Simulation summary

crystal, system, method, remark, transition-state Bader charge of the reacting Pt atom [e], transition-state Bader charge of the reacting O atom [e], transition-state Bader charge of the reacting C atom [e], transition-state Bader charge of the reacting H atom [e]
"Pt(111), with a quarter layer of O in fcc hollows (2×2)", "reaction RuCp2 → C10H9Ru* + H* (dissociative adsorption), 1.07 nm² surface cell", r2SCAN+rVV10, its electronic state is in doubt; the saddle covers only a later part of the step, 0.21, -0.78, -0.12, 0.05